Calculated properties

## AgInSiSe4 (I-4, tetragonal)
HSE06 results
formation energy: -0.54 eV/atom

## HoVO3 (Pnma, orthorhombic)
r2SCAN+U results
formation energy: -3.33 eV/atom